Simulation summary

At the rev-vdW-DF2 level, the (0 1 0) facet of zirconium disilicide (ZrSi2) in Cmcm, orthorhombic (outer planes as cut: Zr/Si/Si/Zr at depths of 0.0/0.8/2.3/3.1 Å, axes: 3.7 × 14.8 × 3.7 Å) (remark: not checked against measurements) shows a work function of 3.67 eV. As measured, ZrSi2 (Cmcm) has a work function of 3.9 eV. According to optB88-vdW//rev-vdW-DF2, the (2 1 3) facet of vanadium trialuminide (VAl3) in I4/mmm, tetragonal (outer planes as cut: Al/V/Al/Al at depths of 0.0/0.4/0.7/1.1 Å, axes: 3.8 × 3.8 × 8.3 Å) (remark: not checked against measurements) has a work function of 4.40 eV. According to RPBE//rev-vdW-DF2, the (1 1 0) facet of hafnium monosilicide (HfSi) in Pnma, orthorhombic (outer planes as cut: Hf/Si/Si/Hf at depths of 0.0/0.4/0.7/1.2 Å, axes: 6.9 × 3.8 × 5.2 Å) (remark: not checked against measurements) has a work function of 3.64 eV. According to r2SCAN+rVV10 on rescaled PBEsol geometries, the (3 3 -2) surface of Ta in Im-3m (unreconstructed, vicinal to (110)) (remark: not checked against measurements) has a work function of 4.04 eV. According to optB88-vdW//rev-vdW-DF2, the (10-11) facet of Al5W in P6322, hexagonal (outer planes as cut: Al/Al/Al/Al at depths of 0.0/0.3/0.6/1.0 Å, number 1 by rising energy of 3 such terminations, which differ deeper down) (remark: not checked against measurements) has a work function of 4.75 eV. At the DFT-r2SCAN level, the (3 1 1) facet of aluminium (Al) in Fm-3m, cubic (slab thickness 15.6 Å, relaxed 1×1 surface cell, interlayer spacing at the cut 1.20 Å) shows a work function of 4.25 eV. Measurements on Al (Fm-3m) find a work function of 4.28 eV (clean metal electrode). According to r2SCAN+rVV10//rev-vdW-DF2, the (101) surface of Rh2Si in Pnma (outer planes as cut: Rh/Rh/Rh/Si at depths of 0.0/0.2/0.4/0.7 Å, number 1 by rising energy of 2 such terminations, which differ deeper down, axes: 5.5 × 3.9 × 7.4 Å) (remark: not checked against measurements) has a work function of 4.64 eV. At the r2SCAN+rVV10//rev-vdW-DF2 level, the (10-10) surface of Pd2Si in P-62m (outer planes as cut: Pd/Pd2Si/Pd/Si at depths of 0.0/1.5/3.0/3.4 Å) (remark: not checked against measurements) shows a work function of 4.33 eV. In the lab, Pd2Si (P-62m) shows a work function of 5.1 eV. According to RPBE, Cu(111) with 25% of its top-layer atoms replaced by W (remark: the added element's arrangement is assumed) has a work function of 4.63 eV. At the RPBE level, I-modified Co(0001) (adatom coverage 0.25 ML) (remark: the added element's arrangement is assumed) shows a work function of 4.38 eV. According to optB88-vdW//rev-vdW-DF2, the (2 1 1) facet of trimolybdenum silicide (Mo3Si) in Pm-3n, cubic (outer planes as cut: Mo2/Mo2/Mo2Si2/Mo2 at depths of 0.0/1.0/1.5/2.0 Å) (remark: not checked against measurements) has a work function of 4.04 eV. According to optB88-vdW//rev-vdW-DF2, the (2 2 1) facet of platinum dialuminide (PtAl2) in Fm-3m, cubic (outer planes as cut: Pt/Al2/Pt/Al2 at depths of 0.0/0.5/1.0/1.5 Å) (remark: not checked against measurements) has a work function of 4.55 eV. At the rev-vdW-DF2 level, the (201) surface of CoSi in P213 (outer planes as cut: Co/Si/Si/Si at depths of 0.0/0.2/0.4/0.8 Å) (remark: not checked against measurements) shows a work function of 4.74 eV. Experiment gives CoSi (P213) a work function of 4.87 eV (polycrystal). At the LDA on rescaled PBEsol geometries level, the (221) surface of Rh in Fm-3m (unreconstructed, vicinal to (111)) (remark: not checked against measurements) shows a work function of 5.20 eV. Measurements on Rh (fcc, Fm-3m) find a work function of 4.8 eV (photoelectric). According to r2SCAN+rVV10, Pd(110) (remark: the slab's magnetism may be an artefact) has a work function of 4.85 eV. According to rev-vdW-DF2, the (01-11) facet of Al3Ni2 in P-3m1, trigonal (outer planes as cut: Al/Al/Ni/Al at depths of 0.0/1.1/1.4/1.9 Å, axes: 4.0 × 4.0 × 4.9 Å) (remark: not checked against measurements) has a work function of 4.66 eV.